Calculated properties

r²SCAN on HSE06 geometries run on wurtzite AlN, Ge-vacancy pair (Ge_Al–Vac_N), charge -1, spin 1/2, about Cs symmetry, nucleus: Al with 4 N at 1.89 to 1.90 Å, 3.27 Å from the atom with the most spin, mean of 2 alike (remark: this charge is never the stable one; the isotropic part lacks core polarization) finished: ²⁷Al Fermi contact coupling A_iso = 18.8 MHz, ²⁷Al anisotropic hyperfine constant b (A∥ = a + 2b) = 1.24 MHz
DD-PBE0 on HSE06 geometries run on α-Al2O3 in No. 167, C-Cu pair (C_O–Cu_i), charge +1, spin 1, about C1 symmetry, nucleus: Al with 5 O at 1.84 to 2.04 Å and 1 C at 2.02 Å, 2.02 Å from the atom with the most spin (remark: the isotropic part lacks core polarization) finished: ²⁷Al Fermi contact coupling A_iso = 14.0 MHz, ²⁷Al anisotropic hyperfine constant b (A∥ = a + 2b) = 2.62 MHz